Q: What does DFT (PBEsol) give for BaLa₂O₂ (I4/mmm)?
A: The DOS near EF (about ±0.2 eV) is 1.103 states/eV per atom, the GH is 12.02 GPa, the Hill-averaged Young's modulus is 30.99 GPa, the elastic tensor component C11 is 66.79 GPa, the elastic tensor component C12 is 2.02 GPa and the elastic tensor component C13 is 14.45 GPa.